DFT results

With TASK on r²SCAN geometries, we obtain for GaAlAs2 (P-4m2) with Be on 3.12% of the Ga sites (3.4×10²⁰ cm⁻³) (ordered alloy, periodic array of neutral dopants, at the undoped r2SCAN lattice, no spin-orbit coupling) (remark: not checked against measurements) an energy of the conduction valley at Γ relative to the band edge (undoped host) of 0.161 eV, a change on doping in the energy of the conduction valley at Γ relative to the band edge of -0.007 eV, an energy of the conduction valley at 0.94 of the way from Γ to M relative to the band edge (undoped host) of 0.354 eV and a change on doping in the energy of the conduction valley at 0.94 of the way from Γ to M relative to the band edge of -0.009 eV.